Simulation summary

SrCuInS₃(001) in P2₁/m (8.1 Å film) was studied in HISS, where its calculated band gap equals 1.90 eV.

A thin (100)-oriented layer of CsAgBr₂ (about 10 Å thick, with Li for the outermost Ag) was studied in HSEsol, where its calculated band gap equals 3.96 eV.

Nb₂Ir₂GaSb in I4̄2d was studied in hybrid DFT (HSE06), where its calculated band gap equals 0.97 eV.

Within TASK, ordered Ga₀.₂Al₀.₈Sb(100) in I4̄m2 (6.5 Å film) is found to have a calculated band gap of 0.53 eV. In the lab, Ga0.2Al0.8Sb (alloy, F-43m) shows a band gap of 1.49 eV (300 K, cast ingot, p-type 8.6e17 to 2.8e18 cm-3, optical).

Within HISS+SOC, InAl₂Sb₃ in Cc is found to have a calculated band gap of 1.62 eV.

RhPd₄Ni₄(110) in I4/mmm (11.2 Å film) was studied in HSE12, where its calculated band gap equals 0.00 eV.

Mg₃YCu₃(0001) in P6₃/m (6.5 Å film) was studied in hybrid DFT (HSE06), where its calculated band gap equals 0.00 eV.

Within hybrid DFT (HSE06), La₃In₂Ga in P3̄m1 is found to have a calculated band gap of 0.00 eV.

The (110) surface of MnFe3Co in Imm2 (6.0 Å film) was studied in DFT (r2SCAN), where its calculated band gap equals 0.00 eV.

Co₂Ni₇ in P3̄1m was studied in HSE12, where its calculated band gap equals 0.00 eV.

tetragonal TlS in I4/mcm was studied in HSE06@PBE, where its calculated band gap equals 1.24 eV. As measured, it has a band gap of 0.9 eV.

Within BEEF-vdW, BaZn₂Sb₂ in P4/nmm is found to have a calculated band gap of 0.00 eV.

PdAu₃In₂(100) in C2/m (11.9 Å film) was studied in hybrid DFT (HSE06), where its calculated band gap equals 0.00 eV.

The (11-20) surface of Hf4InC2Sb in P-6m2 (8.3 Å film) was studied in HSEsol, where its calculated band gap equals 0.00 eV.

Within hybrid DFT (HSE06), the (100) surface of Mg2CdZnO4 in I-42m (11.8 Å film) is found to have a calculated band gap of 0.98 eV.

The (100) surface of Ti2NiAs in P21/m (9.3 Å film) was studied in PBEsol+DMFT, where its calculated band gap equals 0.00 eV.

CoAg(112̄0) in P3m1 (5.4 Å film) was studied in HSE12, where its calculated band gap equals 0.00 eV.

Within DFT (PBEsol), NbNi(110) in P4/mmm (9.6 Å film) is found to have a calculated band gap of 0.00 eV.

Within TASK, InAlBP₃ in Cm is found to have a calculated band gap of 1.22 eV.

La2Ir2Al2Ga in C2/m was studied in hybrid DFT (HSE06), where its calculated band gap equals 0.00 eV.

Within HSE06@PBE, MgPbSSe(112̄0) in P6̄m2 (3.9 Å film) is found to have a calculated band gap of 2.75 eV.

LaHf₂Ir₂(100) in I4/mmm (8.9 Å film) was studied in DFT (PBEsol), where its calculated band gap equals 0.00 eV.

LaY5Sb3As3 in Cm was studied in DFT (PBEsol), where its calculated band gap equals 0.00 eV.

Ta₄NbW(110) in P4/mmm (9.2 Å film) was studied in TM, where its calculated band gap equals 0.00 eV.